First-principles data

We ran r2SCAN on monoclinic ScTi5Ga6 (space group C2/m, monoclinic) and found that its DOS at the Fermi level is 0.59 per eV per atom.